We ran r2SCAN+rVV10 shifted to the HSE06 gap on LaCeN2I in #11 and found that its direct absorption onset at α = 1 μm⁻¹ is 2.81 eV, its calculated E_onset − Eg is 0.19 eV, its direct absorption onset at α = 10 μm⁻¹ is 3.00 eV, its α_direct at λ = 589 nm is 0.00 per μm and its ideal solar conversion efficiency of a 0.5 micron thick PV cell without phonon-assisted absorption is 6.5 %.

When MgCoGe2O6 in P21/c is calculated with r2SCAN+U, the separation of the two highest valence bands in the VBM spin channel is 0.04 eV.

When KPF6 in Fm-3m is calculated with r2SCAN, the nearest-neighbour P–F distance is 1.62 angstrom and the nearest-neighbour K–F distance is 2.63 angstrom.

When Cd2Br3Cl in Pm is calculated with r2SCAN+rVV10 shifted to the HSE06 gap, the refractive index at 589 nm normal to the ab plane is 1.98, the refractive index along the a axis at 589 nm is 2.01 and the refractive index for 589 nm light polarised parallel to the b-axis is 2.02.